InGaAsSb [R3m, rhombohedral], on the lattice of InGaPSb / PBEsol / mean distance to the nearest neighbour 2.560 Å / mean distance from the As site to its 4 nearest neighbours 2.541 Å
hcp Cu [P63/mmc, hexagonal] / PBEsol / density of states within about 0.2 eV of the Fermi level 0.321 states/eV per atom / mean Fermi velocity 10.02 10⁵ m/s
FeGa2Te4 [P-42m, tetragonal], at 6 GPa / PBEsol / volume 25.6 Å³ per atom
Ti5Al2C3 MAX phase / r2SCAN / volume 13.1 Å³ per atom